Calculated properties

When the (100) surface of SrGe2 (Pnma) (ending in Sr over Ge, from the bulk band edges) is calculated with DFT (r2SCAN), the electron affinity χ is 2.82 eV. When the (100) facet of spinel tricobalt tetrasulfide (top layer 2 S, then 2 Co, from the bulk band edges) is calculated with DFT (r2SCAN), the electron affinity χ is 5.46 eV. When the (110) facet of KAu(SO4)2 (C2/c, No. 15) (top layer K, then 2 O, from the bulk band edges) is calculated with DFT (r2SCAN), the electron affinity χ is 4.97 eV. When the (101) facet of Cu4P3Se4 (P-1, No. 2) (top layer CuSe, then P, from the bulk band edges) is calculated with DFT (r2SCAN), the electron affinity χ is 4.18 eV.